We ran HSE06 on r2SCAN geometries on an O atom (bonded to 3 Ga; 2.91 Å from the defect) at an O vacancy holding one H (charge +1; as H on metal; the missing O was bonded to 3 Ga; nearest metals Ga at 1.7 Å, Ga at 1.9 Å, Ga at 2.8 Å, Ga at 2.9 Å and Ga at 3.2 Å) in amorphous Ga2O3 (remark: such values missed their lab check; a learned potential made the glass) and found that its quadrupole coupling C_Q of ¹⁷O is 3.35 MHz. We ran optB88-vdW//rev-vdW-DF2 on H2O* → OH* + H*, Ru(10-15), 1.2 chd nm⁻² precoverage (1.69 nm² cell, chd: 1,3-cyclohexadiene) (remark: the same calculation in rev-vdW-DF2 missed its lab check on clean surfaces' barriers) and found that its activation barrier from the adsorbed reactant is 0.62 eV and its reverse activation barrier from the separately adsorbed products is 1.44 eV. We ran r2SCAN meta-GGA on an O atom (neighbours Ga at 1.90 Å (which has 3 O), In at 2.16 Å (6 O), In at 2.20 Å (5 O); 4.43 Å from the defect) at an O vacancy holding one H (charge 0; as H on metal; the missing O was bonded to 1 In and 2 Ga; nearest metals Ga at 1.8 Å, In at 2.1 Å, Ga at 2.8 Å, In at 3.5 Å and Ga at 3.7 Å) in amorphous In-Ga mixed oxide with a molar In-to-Ga ratio of 1:1 (remark: not checked against measurements; a learned potential made the glass; it may ionize in a larger cell; this form is never the stable one in HSE06) and found that its isotropic ¹⁷O hyperfine coupling is -63.6 MHz, its principal ¹⁷O hyperfine value (smallest in size) is -51.9 MHz, its principal ¹⁷O hyperfine value (middle in size) is -52.2 MHz and its principal ¹⁷O hyperfine value (largest in size) is -86.7 MHz. When the 12 In atoms in amorphous 1:3:2 indium-gallium-zinc oxide (melt-quench model no. 6, without defects) is calculated with r2SCAN meta-GGA (remark: not checked against measurements; a learned potential made the glass), the mean initial-state In 1s binding-energy shift (of the 6 bonded to 5 O, relative to the mean of all) is 0.13 eV and the mean initial-state In 1s binding-energy shift (of the 6 bonded to 6 O, relative to the mean of all) is -0.13 eV. We ran DFT-LDA on the RP-type layered perovskite Ca4Hf3O10 ((001) layer, 0% equibiaxial strain, P21/c monodomain, Ruddlesden-Popper aristotype axes a ≤ b, constant-strain conditions at 0 K) (remark: not checked against measurements; the Ruddlesden-Popper cell can't hold tilts that may lower it) and found that its lowest principal static permittivity is 20.7, its middle principal static permittivity is 24.2 and its highest principal static permittivity is 25.3. We ran r2SCAN with a full core hole on an O atom (neighbours Ga at 1.79 Å (which has 4 O), Zn at 2.05 Å (4 O), In at 2.15 Å (5 O), Zn at 2.39 Å (4 O)) in amorphous 1:1:2 indium-gallium-zinc oxide (undefected host, quenched structure no. 7, broadening width 1 eV, energies corrected to reproduce the experimental peak in ZnO) (remark: such values missed their lab check; a learned potential made the glass) and found that its onset of the O K-edge absorption (where the cross-section reaches 0.25 Mb) is 531.48 eV, its centroid of the O K-edge absorption (over 528 to 548 eV) is 538.64 eV, its peak energy of the O K-edge absorption (1st of 3 peaks) is 532.8 eV, its peak energy of the O K-edge absorption (2nd of 3 peaks) is 534.8 eV and its peak energy of the O K-edge absorption (3rd of 3 peaks) is 538.5 eV. We ran r2SCAN+rVV10//rev-vdW-DF2 on atomic H adsorbed on Ni/Si-terminated NiSi(111) precovered with 1.9 Me-amd per nm² (1.54 nm² cell, Me-amd: N,N'-dimethylacetamidinate) (remark: the same calculation in rev-vdW-DF2 missed its lab check on clean surfaces; the search may have missed a lower arrangement of the layer) and found that its formation energy (against H2(g)) is -0.69 eV. When a complex of a carbon-on-aluminum substitution and a carbon-on-oxygen substitution (CAl–CO) in alpha-alumina (ground-state configuration in each charge state) is calculated with HSE06 hybrid DFT (remark: not checked against measurements), the change in formation energy at a hydrostatic volume change of -1.5% (charge -3, Fermi level at the valence band top) is 366 meV, the change in formation energy at a hydrostatic volume change of +1.5% (charge -3, Fermi level at the valence band top) is -376 meV, the change in formation energy at -2% biaxial strain in the (001) plane (charge -3, Fermi level at the valence band top) is 637 meV, the change in formation energy at +2% biaxial strain in the (001) plane (charge -3, Fermi level at the valence band top) is -1364 meV, the change in formation energy at -1% strain under uniaxial stress along [100] in the most favourable orientation (charge -3, Fermi level at the valence band top) is 30 meV and the change in formation energy at +1% strain under uniaxial stress along [100] in the most favourable orientation (charge -3, Fermi level at the valence band top) is -302 meV. When the etch step (*O)3SiF + COF2(g) → (*O)2SiF2 + *OCOF (COF2 breaking the Si-O back bond) on a-SiO2 with 4.1 F atoms/nm² (Si center, neighbors before reaction F (1.56 Å), O (1.61 Å), O (1.62 Å) and O (1.64 Å), scission of the 1.64 Å bond, 1.45 nm² cell) is calculated with r2SCAN+rVV10 (remark: one patch of a glass that a learned potential made; one site of one small amorphous model; the surface is metastable, as it has a lower form), the change in the cell's outward dipole (at the transition state, from the surface before the step) is -0.13 e Å and the change in the cell's outward dipole (with the products adsorbed, from the surface before the step) is -0.03 e Å. When the As vacancy at the As core of the perfect 60° dislocation in gallium arsenide in F-43m, no. 216 (Burgers vector 1/2⟨110⟩, line along ⟨110⟩, glide plane (111), core structure: glide set, with a 5/7 ring and a single period, one defect per 16.0 Å of line) is calculated with HSE06 on r2SCAN geometries (remark: the same calculation in r2SCAN missed its lab check in Si; includes the potential of a charged line, which depends on the cell), the binding energy to the dislocation (positive if they attract, Fermi level at mid-gap, charge -1 at the core and +1 in the bulk) is 2.56 eV, the binding energy to the dislocation (positive if they attract, charge +1) is 2.37 eV and the binding energy to the dislocation (positive if they attract, charge -1) is 2.79 eV. We ran r2SCAN meta-GGA on an O atom (bonded to 1 In and 2 Ga; 2.96 Å from the defect) at an O vacancy (charge +2; the missing O was bonded to 3 Ga; nearest metals Ga at 2.1 Å, Ga at 2.4 Å, Ga at 3.0 Å, Ga at 3.1 Å and Ga at 3.6 Å) in amorphous In-Ga oxide (In:Ga = 1:5) (remark: such values missed their lab check; a learned potential made the glass; includes a lasting rearrangement of the glass; the sign means little, as η is near 1) and found that its quadrupole coupling C_Q of ¹⁷O is -5.42 MHz and its field-gradient asymmetry η is 0.97. We ran r2SCAN meta-GGA on an O atom (bonded to 1 In, 1 Ga and 1 Zn; 3.92 Å from the defect) at interstitial H (charge +1; as a hydroxyl; nearest metals Ga at 2.5 Å, In at 2.7 Å, Ga at 2.9 Å, In at 3.1 Å and Zn at 3.1 Å) in amorphous InGaZnO4 quenched at 3 K/ps (remark: such values missed their lab check; a learned potential made the glass) and found that its quadrupole coupling C_Q of ¹⁷O is 4.96 MHz and its field-gradient asymmetry η is 0.66.